First-principles data

r²SCAN predicts that In$_2$Al$_3$As$_2$Sb$_3$ (Cm) has a theoretical bandgap of 1.01 eV.
GAM predicts that Y6Rh2AlIn5Ge4 (Amm2) has a theoretical bandgap of 0.00 eV.
PBEsol predicts that WV (P4/nmm) has a theoretical bandgap of 0.00 eV.
HSE06 predicts that ZnIr$_2$V (P4/mmm) has a theoretical bandgap of 0.00 eV.
HSE06 predicts that SnBa$_4$F$_{10}$ (I4/m) has a theoretical bandgap of 6.02 eV.
HSE06 gives Al$_2$In$_3$Sb$_5$ (I$\bar{4}$m2) a theoretical bandgap of 0.95 eV.
SOGGA gives HgZn4STe4 (Imm2) a theoretical bandgap of 0.53 eV.
WC gives Ag3In (Pmmn) a theoretical bandgap of 0.00 eV.
HSEsol gives the (110) surface of Pd$_5$Fe$_3$ (P4/mmm) (slab thickness = 9.6 Å) a theoretical bandgap of 0.00 eV.
PBEsol predicts that the (001) surface of weissbergite (TlSbS2) (P-1) (11.2 Å film) has a theoretical bandgap of 0.99 eV. Experimentally, bulk TlSbS2 (P-1) has a band gap of 1.56 eV (300 K, indirect, reflectivity).
HISS gives AlNi$_5$Se$_2$ (I4/mmm) a theoretical bandgap of 0.00 eV.
HSE06 gives ZrCuGeAs (P4/nmm) a theoretical bandgap of 0.00 eV.
HSE12s gives a sheet of HfSTe (P3m1) (2-layer) a theoretical bandgap of 0.40 eV.
PBEsol+DMFT predicts that the (100) surface of NiCoFeMn (I$\bar{4}$m2) (slab thickness = 5.2 Å) has a theoretical bandgap of 0.00 eV.
HSE06 gives the (110) surface of Zn$_2$NiRh (Fm$\bar{3}$m) (slab thickness = 4.1 Å) a theoretical bandgap of 0.00 eV.
SCAN+rVV10 gives the (010) surface of CdMgS$_2$ (Pmmn) (slab thickness = 10.6 Å) a theoretical bandgap of 1.86 eV.